formula & symmetry & theory & ΔH$_{f}$ [eV atom⁻¹] \\
\hline
Al$_{3}$Ga$_{3}$InN$_{7}$ & No. 8 & PBEsol & -0.88 \\